First-principles data

Within SCAN, a neutral N interstitial in Ni3N [P6322] (24-atom cell) is found to have a DOS within ~0.4 eV of E$_F$ of 0.561 states/eV per atom. Within GGA-PBE, NbVN2 [P-6m2] is found to have a DOS within ~0.4 eV of E$_F$ of 0.181 states/eV per atom. LaFe4P12 [Im-3] was studied in GGA-PBE, where its DOS within ~0.4 eV of E$_F$ equals 0.292 states/eV per atom. Ti3Ta3Al2C4 [P3m1] was studied in GGA-PBEsol, where its DOS within ~0.4 eV of E$_F$ equals 0.340 states/eV per atom. the Mn-Fe-Co-Ni compound MnFe$_3$Co$_2$Ni$_{10}$ [P4mm, tetragonal] (mid pair) was studied in GGA-PBEsol, where its DOS within ~0.4 eV of E$_F$ equals 0.917 states/eV per atom, its spin polarization near E$_F$ equals -30.70 %, its net μ$_{spin}$ per cell equals 20.24 μB and its highest spin moment of any atom equals 2.826 μB. Within PBE+D3(BJ), Cl substituting for S in TaMoS2Se2 [P-6m2] (under -3% of biaxial strain in the (0001) plane (on the ordered crystal's own axes), 1 in 8) is found to have a DOS within ~0.4 eV of E$_F$ of 0.574 states/eV per atom. the lithium niobium oxide LiNb$_2$O$_5$ [Pmmn, orthorhombic] was studied in GGA-PBEsol, where its DOS within ~0.4 eV of E$_F$ equals 0.126 states/eV per atom. Within DFT-LDA, arsenic substituting for germanium (site 3 of 5) in ordered Sn$_{0.5}$Ge$_{0.5}$ [Imm2, orthorhombic] (1/15 substitution) is found to have a DOS within ~0.4 eV of E$_F$ of 0.137 states/eV per atom.